bismuth zinc titanium oxide (Bi$_2$ZnTiO$_6$) (Cm); r²SCAN+rVV10; average Bader volume per Bi atom: 19.6 Å^3; average Bader volume per Zn atom: 9.5 Å^3; average Bader volume per Ti atom: 7.3 Å^3; average Bader volume per O atom: 13.2 Å^3
CaPd$_2$In$_7$ intermetallic (I4/mmm); DFT (r2SCAN); unscreened intraband plasma energy: 5.69 eV; smallest principal value of unscreened ħω_p: 5.07 eV; energy of the lowest plasmon mode: 11.58 eV; localized surface plasmon resonance quality factor −ε$_1$/ε$_2$ at 633 nm: 0.69; absorptance averaged over the solar spectrum in the opaque limit: 26 %; VLT (10 nm film): 19 %
calcium aluminum arsenide (Ca$_3$Al$_2$As$_4$) (Pnnm); r²SCAN shifted to the HSE06 gap; theoretical absorption onset relative to the band gap: 0.34 eV; photon energy at which the direct absorption coefficient reaches 10 μm⁻¹: 3.06 eV; α$_{direct}$ at λ = 589 nm: 2.0 per μm; ideal solar cell efficiency for a 0.5 μm thick absorber with direct absorption only: 19.4 %
copper palladium chloride (Cu$_3$PdCl$_8$) (C2/m); r²SCAN+U+rVV10; nearest-neighbour Cu–Cl distance: 2.27 Å; nearest-neighbour Pd–Cl distance: 2.31 Å
Y4NiAg (F-43m); DFT (r2SCAN); number of electrons in occupied 4d states per Y atom: 2.1; centroid of the occupied Y 4d PDOS (E$_F$ = 0): -1.33 eV; number of electrons in occupied 3d states per Ni atom: 8.9; centroid of the occupied Ni 3d PDOS (E$_F$ = 0): -2.09 eV; number of electrons in occupied 4d states per Ag atom: 9.7; centroid of the occupied Ag 4d PDOS (E$_F$ = 0): -4.92 eV
Ba$_3$InSn$_8$ intermetallic (P3m1); DFT (r2SCAN); average Bader volume per Ba atom: 29.3 Å^3; average Bader volume per In atom: 33.1 Å^3; average Bader volume per Sn atom: 32.7 Å^3
palladium platinum germanide (Pd$_2$PtGe) (Fmmm); DFT (r2SCAN); Fermi-level density of states g(E$_F$) in the presence of SOC: 0.16 per eV per atom
strontium palladium indium antimonide (Sr$_2$Pd$_4$InSb$_3$) (P$\bar{4}$m2); DFT (r2SCAN); nearest-neighbour Pd–Sb distance: 2.64 Å; nearest-neighbour Pd–In distance: 2.72 Å; nearest-neighbour Sr–Sb distance: 3.49 Å
LiVHP$_2$O$_7$ (P$\bar{1}$); r²SCAN+U; energy above the convex hull: 49 meV/atom; calculated density: 3.08 g/cc
tvalchrelidzeite (Hg$_3$SbAsS$_3$); r²SCAN+rVV10; main component V$_{zz}$ of the EFG tensor at Sb: -24.5 ×10²¹ V/m²; asymmetry parameter of the electric field gradient at Sb: 0.22; magnitude of C$_Q$(Sb): 322 MHz; highest pure quadrupole resonance frequency of antimony: 95.6 MHz; main component V$_{zz}$ of the EFG tensor at As: -6.97 ×10²¹ V/m²; asymmetry parameter of the electric field gradient at As: 0.47
NiFeGaO4 (P4122); hybrid DFT (HSE06); theoretical energy band gap: 3.14 eV
vanadium cobalt rhodium germanide (V$_2$CoRhGe$_2$) (Pm); DFT (r2SCAN); C46: 12.3 GPa
K$_2$Ga$_2$As$_2$O$_7$ (P$\bar{3}$m1); hybrid DFT (HSE06); theoretical minimum direct band gap: 5.60 eV; theoretical fundamental gap including spin–orbit effects: 5.49 eV
platinum telluride (Pt$_2$Te$_3$) (R$\bar{3}$m); r²SCAN+rVV10; C11: 166 GPa; C12: 62.4 GPa; C13: 37.7 GPa; C33: 57.4 GPa; C44: 36.6 GPa; C14: 20.2 GPa
Sr2Pd3P3 (Immm); DFT (r2SCAN) (remark: metallic, and in good metals electrons carry most of the heat); electronic part of the thermal conductivity at 300 K derived from the electrical resistivity via the W–F law: 15 W/(m·K); ratio of bulk modulus to shear modulus: 2.05; longitudinal acoustic velocity: 5.08 km s⁻¹; v$_t$: 2.76 km s⁻¹; average speed of sound: 3.08 km s⁻¹; Debye temperature θ$_D$: 343 K; minimum phonon thermal conductivity: 0.82 W/(m·K)
rubidium lithium plutonium selenide (RbLiPu$_2$Se$_4$) (Cmcm); r²SCAN+rVV10; effective mass of electrons: 13.00 m₀
CoNi$_7$ intermetallic (P$\bar{6}$m2); DFT (r2SCAN); bulk modulus K: 219 GPa
PdAu$_2$Zn$_4$ intermetallic (Cmmm); DFT (r2SCAN); partial DOS of Pd 4d states at E$_F$ per eV and Pd atom: 0.14; partial DOS of Au 5d states at E$_F$ per eV and Au atom: 0.076; partial DOS of Zn 3d states at E$_F$ per eV and Zn atom: 0.006
cesium lithium titanium selenide (CsLiTiSe$_3$) (Cmcm); r²SCAN+rVV10; energy above the convex hull: 26 meV/atom; cohesive energy: 4.00 eV/atom; calculated density: 4.37 g/cc
C2H7N7O3 (Fdd2); r²SCAN+rVV10; ΔH$_f$: -0.12 eV/atom
NbRuZn$_4$ intermetallic (F$\bar{4}$3m); DFT (r2SCAN); main component V$_{zz}$ of the EFG tensor at Nb: 0.00 ×10²¹ V/m²; main component V$_{zz}$ of the EFG tensor at Ru: 0.00 ×10²¹ V/m²; main component V$_{zz}$ of the EFG tensor at Zn: -0.47 ×10²¹ V/m²; asymmetry parameter of the electric field gradient at Zn: 0.00; magnitude of C$_Q$(Zn): 1.39 MHz; highest pure quadrupole resonance frequency of zinc: 0.418 MHz
yttrium scandium tantalum germanide (YScTa$_2$Ge$_2$) (P4mm); DFT (r2SCAN); number of electrons in occupied 4s states per Ge atom: 1.3; centroid of the occupied Ge 4s PDOS (E$_F$ = 0): -9.06 eV; number of electrons in occupied 4p states per Ge atom: 3.2; centroid of the occupied Ge 4p PDOS (E$_F$ = 0): -2.85 eV
La2NiPt4Sb3 (P-4m2); DFT (r2SCAN); Fermi-level density of states g(E$_F$) in the presence of SOC: 0.49 per eV per atom
PbIn$_2$Te$_2$Se$_2$ (Cccm); r²SCAN+rVV10; ΔH$_f$: -0.53 eV/atom